Simulation summary

Task: estimate the PET-MAD-S 1.6+D3(BJ) (machine-learned potential) result for Mg3N2 (space group R-3c) (+1% uniaxial strain along [0001]).
Answer: energy difference ΔE with respect to the unstrained lattice 0.674 meV/atom and applied uniaxial stress (σ > 0 for tension) 1.871 GPa

Task: estimate the r2SCAN meta-GGA result for Ruddlesden-Popper Ba2ZrO4 (space group I4/mmm) (-4.5% biaxial strain in the (001) plane).
Answer: energy difference ΔE with respect to the unstrained lattice 60.31 meV/atom and avg. in-plane stress (+ = tension) -13.98 GPa